Q: What does r2SCAN on HSE06 geometries give for a C_Si-C_i pair in diamond cubic Si [Fd-3m] (charge -1, spin 1/2, about C2v symmetry, nucleus: Si with 1 C at 1.85 Å and 3 Si at 2.34 to 2.43 Å, 2.77 Å from the atom with the most spin, mean of 2 alike)?
A: The net spin on the atom (in its Voronoi cell) is 0.041 electrons.

Task: estimate the RPBE on rescaled rev-vdW-DF2 geometries result for Cu_Ru in RuAl(100) (Al-terminated, site depth 1.3 Å) (remark: the same calculation in rev-vdW-DF2 missed its lab check on pure metals).
Answer: substitution energy (Cu taken from solid Cu, Ru returned to solid Ru) 0.77 eV and segregation energy (from the like site 4.3 Å deep, negative if this site is favored) 0.57 eV